Simulation summary

Formula	Space group	Case	Theory	Remark	Result
bare NiSi(010), in the setting Pnma, whose b is the shortest axis	-	surface Si atom (bonded to 4 Ni and Si, and to Si of the adsorbate; 0.1 Å above the adsorbate-free surface's top heavy atom) beside reacted SiH3Cl (split into SiH3 (on Ni and Si) and Cl (on Si)), coverage 0.89 per nm²	r2SCAN on r2SCAN+rVV10 geometries	the thin slab distorts; the surface is metastable, as it has a lower form; other products may be lower	ground-state Bader charge of Si 0.30 e; final-state Bader charge of Si, including the core-hole charge -0.76 e
polar orthorhombic ZrO2 whose cation sites are 6.25% Al and 6.25% Gd, with 3.12% of the O sites vacant to compensate	-	stress-free, one quasi-random Zr28Al2Gd2O62 cell	r2SCAN+rVV10	not checked against measurements; a more distorted form of the stress-free polar phase is lower; 4f levels left out	theoretical bandgap (counting any defect levels) 3.80 eV
rutile GeO2	P42/mnm	Si migration by the vacancy mechanism, path: the lowest for long-range travel along one line, on Ge's site, paired with a vacancy of Ge, charge -4	DFT (r2SCAN)	not checked against measurements	migration energy 2.79 eV
tetragonal SrTiO3	I4/mcm	Y on Ti's site, charge -1	DFT (r2SCAN)	such values missed their lab check	O 1s core-electron binding energy shift ΔCEBE referenced to defect-free bulk (initial-state model, mean of 6 atoms at a distance of 2.1 Å from the defect centre) -0.22 eV
monoclinic ZrO2	P21/c, no. 14	S(O) defect, on the O site with 3 Zr neighbours at a mean 2.09 Å, net spin 0 μB at charge 0 and 1 μB at charge -1	DD-r2SCAN	such values missed their lab check	Franck–Condon relaxation energy in charge state 0 after a vertical transition from charge state -1 0.88 eV; dimensionless Huang–Rhys coupling constant S for the defect relaxing in charge state 0 from its charge -1 geometry 18; energy of the effective phonon mode at charge 0, 1D configuration coordinate for the 0/-1 transition 40 meV; energy of the effective phonon mode at charge -1, 1D configuration coordinate for the 0/-1 transition 35 meV
C2H6 adsorbed on bare bixbyite-structured In2O3(111)	-	coverage 0.56 per nm², intact	ωB97M-V//r2SCAN+rVV10	-	energy of adsorption, negative when adsorption is favorable -0.44 eV
O-covered Mo(110) (0.50 ML, threefold sites, 2×1)	-	C atom (bonded to 3 H and N; one of 8 alike) of intact adsorbed Zr(NMe2)4, coverage 0.89 per nm²	r2SCAN on r2SCAN+rVV10 geometries	partly dissociated, with a bond stretched by over 18%	ground-state Bader charge of C 0.28 e; final-state Bader charge of C, including the core-hole charge -0.82 e; number of electrons gained by the adsorbate on core-hole formation from Bader analysis, which overestimates the charge transfer 0.42; range (max − min) of C 1s shifts over like atoms in the initial-state approximation 0.55 eV
rock salt Al0.75Sc0.25N with O on 12.5% of the anion sites and compensating vacancies on 4.17% of the cation sites	-	stress-free, one quasi-random Al34Sc12N42O6 cell	r2SCAN+rVV10	not checked against measurements	lattice parameter a 4.165 Å
Zn on In's site with added H near the interface of amorphous Al2O3 on bixbyite In2O3(001)	-	3.9 Å into the bixbyite In2O3 from interface 1	HISS	one site in one model; shallow levels aren't counted	q_stable (EF = E_VBM of bixbyite In2O3) 2 e; ground-state defect charge q for εF at the conduction-band minimum of In2O3 (bixbyite) 0.00 e
gas-phase dissociative electron attachment e⁻ + SbCl2(NMe2) → SbCl2 + NMe2⁻	-	-	CCSD(T)//ωB97X-D3(BJ)	not checked against measurements	thermodynamic threshold (T = 0 K) 1.97 eV
gas-phase IrF homolysis to Ir and F	-	-	r2SCAN-D4//ωB97X-D3(BJ)	not checked against measurements; includes a large, rough spin-orbit shift	BDE(0 K) 4.32 eV
w-AlN	-	P(N) defect, charge +3, spin 1/2, about C1 symmetry, nucleus: Al with 4 N at 1.87 to 1.91 Å, 4.98 Å from the atom with the most spin	DD-PBE0 on HSE06 geometries	a lower, rearranged state exists; the sign means little, as η is near 1	quadrupole coupling constant CQ(²⁷Al) 3.41 MHz
Si substituting for Co at the coincidence interface of Si-terminated CoSi2(111) with Ru(0001)	-	one antisite atom per 0.86 nm², matched at 7:13 surface cells, rotated by 5.2°, Ru strained by 2% and 2%	DFT (PBEsol)	the same calculation in r2SCAN missed its lab check; an idealized interface, with no sites tried inside the Ru; the conductor would break within itself first	per-antisite change in W_sep, Rice–Wang, antisite on the Ru fracture surface (embrittling if negative) 0.13 eV
amorphous InGaZnO4 of low density (4.75 g/cm³)	-	In atom (with a share of the trapped electrons; neighbours O at 2.16, 2.19 and 2.30 Å; nearest metal In at 2.90 Å; 3.25 Å from the defect) at an O vacancy holding one H (charge -1; as H on metal; the missing O was bonded to 2 In and 1 Ga; nearest metals Ga at 1.8 Å, In at 2.2 Å, Zn at 2.7 Å, Ga at 3.0 Å and In at 3.2 Å)	DFT (r2SCAN)	such values missed their lab check, which had only other elements; a learned potential made the glass; it may ionize in a larger cell; metals trap two of the electrons, and in HSE06 such forms are almost never as stable as charge +1	¹¹⁵In NMR quadrupolar coupling parameter C_Q -324 MHz; quadrupolar asymmetry 0.27
amorphous Si3N4 with 4.3 NH2 and 4.3 NH per nm²	-	reaction Co(CO)3(NO) → Co(CO)2(NO)* + CO, 1.16 nm² cell	HSE06-D3(BJ)//r2SCAN+rVV10	not checked against measurements; its edge-sharing tetrahedra may be unusually reactive; its electronic state is in doubt; one patch of a glass that a learned potential made; the slab has a lower form	ΔEr for forming the adsorbed products from the non-interacting reactants -0.21 eV; reaction energy between isolated reactants and isolated products 0.03 eV; energy required to desorb the gaseous product 0.24 eV
isolated system of one neutral vanadium atom and one neutral hafnium atom	-	lowest electronic state found, relative to the separate atoms	scalar-relativistic MP2	not checked against measurements; lacks spin-orbit coupling, which matters here; less sure, as one determinant describes the pair poorly; far from CCSD(T), as second order isn't enough	energy relative to the separated atoms at R = 1.5 Å 3.208 eV; energy relative to the separated atoms at R = 1.6 Å -1.239 eV